Calculated properties

Crystal, Space group, Case, Functional, Result
Pt2 S1 Se5 Zr1, P3m1, +1.5% uniaxial strain along [0001], HSE06+D3(BJ), density of states within about 0.2 eV of the Fermi energy 0.092 states/eV per atom; ΔE vs. the undeformed cell 0.656 meV atom⁻¹; axial stress under uniaxial loading (tensile positive) 0.690 GPa
Ta5 V1, Cmmm, +0.75% biaxial strain in the (010) plane, r2SCAN+SOC, density of states within about 0.2 eV of the Fermi energy 1.404 states/eV per atom
Cu1 In4 Ir1, P4/mmm, -, HSE06, density of states within about 0.2 eV of the Fermi energy 0.411 states/eV per atom
Ga4Sb3P, P-43m, -4.5% uniaxial strain along [111], LDA, density of states within about 0.2 eV of the Fermi energy 0.034 states/eV per atom; ΔE vs. the undeformed cell 17.90 meV atom⁻¹; axial stress under uniaxial loading (tensile positive) -4.805 GPa